Computed values

We ran r²SCAN+rVV10 on AsH3 adsorbed on the clean Rh(111) surface (molecular adsorption, coverage 1.01 nm⁻²) (remark: at best metastable, as a reacted form is lower in r2SCAN+rVV10) and found that its length of the shortest adsorbate-to-surface As-Rh bond is 2.34 angstrom and its largest Δr(As–H) upon adsorption is -0.009 angstrom.